Simulation summary

Q: What does r2SCAN meta-GGA give for Ni₃CsO₆ [R-3]?
A: The E_f is -1.18 eV per atom.

Task: estimate the DFT (PBE) result for Mn₂ThLuC₂ [P4₂22].
Answer: E_f -0.17 eV per atom

Q: What does r2SCAN+U give for CrMn₂O₆ [Cm]?
A: The E_f is -1.88 eV per atom.

Task: estimate the r2SCAN meta-GGA result for Ni₂HfLuP₂ [P6₃/mmc].
Answer: E_f -1.25 eV per atom

Q: What does r2SCAN meta-GGA give for CuLi₅S₃ [Pm]?
A: The E_f is -1.20 eV per atom.

Q: What does r2SCAN meta-GGA give for Al₅Fe₂ [C2/m]?
A: The E_f is -0.17 eV per atom.
In the lab, Al5Fe2 (Cmcm) shows a formation enthalpy of -178 kJ/mol (298 K, reaction of elemental powders, possibly incomplete, DSC reaction synthesis).

Task: estimate the r2SCAN+U result for Co₇Na₅F₂₄ [P-1].
Answer: E_f -2.46 eV per atom

Task: estimate the r2SCAN+U result for Rb2CrI4Br [I4mm].
Answer: E_f -1.17 eV per atom